DFT results

amorphous form of InGaZnO₄, O atom (bonded to 2 Ga and 1 Zn; 3.69 Å from the defect) at an O vacancy holding one H (charge +1; as H on metal; the missing O was bonded to 3 In and 1 Zn; nearest metals In at 2.1 Å, In at 2.3 Å, In at 2.4 Å, Zn at 2.4 Å and Zn at 3.0 Å); r²SCAN (remark: such values missed their lab check; a learned potential made the glass); C_Q (e²qQ/h) of ¹⁷O 3.85 MHz; quadrupolar asymmetry 0.82